First-principles data

vacancy-compensated Mg-doped wurtzite Al$_{0.75}$Sc$_{0.25}$N (Mg on 12.5% of cation sites, vacancies on 4.17% of N sites), 0 GPa, Al$_{30}$Sc$_{12}$Mg$_{6}$N$_{46}$ quasirandom supercell, single configuration; r²SCAN (remark: not checked against measurements); a-axis lattice constant: 3.274 Å; c-axis lattice constant: 5.018 Å